Computed values

We ran r²SCAN on C on Si's site next to Sb on Si's site in diamond cubic Si (Fd-3m) (charge 0, C3v symmetry, local vibrational mode: the only one, 2-fold degenerate) and found that its Δω_harm (¹²C→¹³C at defect C) is -21.3 cm⁻¹.